{"formula": "bimolecular gas-phase insertion step SiHCl + Ga(CH3)3 → Ga(SiHClCH3)(CH3)2", "xc": "ωB97X-D3(BJ)", "Hirshfeld charge on the Ga in the product [e]": 0.42, "Hirshfeld charge on the Si in the product [e]": 0.20}